crystal	system	method	remark	smallest-magnitude principal value of the ⁸⁹Y hyperfine tensor [MHz]	yttrium-89 principal hyperfine coupling of intermediate magnitude [MHz]	⁸⁹Y principal hyperfine coupling constant (largest in magnitude) [MHz]
bixbyite Y2O3	N-on-O substitution paired with interstitial H, charge +1, spin 1/2, about C1 symmetry, nucleus: Y with 5 O at 2.19 to 2.29 Å, 1 H at 2.43 Å and 1 N at 2.44 Å, 2.44 Å from the atom with the most spin	DFT-HSE06	this charge is never the stable one; the isotropic part lacks core polarization	-11.1	-11.4	-34.9